Simulation summary

1. Ca7Mg2SN5 in P1, middle pair: MS1 (remark: doubtful: it includes the strain energy of another functional's geometry) pair interaction energy (negative = attractive) 0.585 eV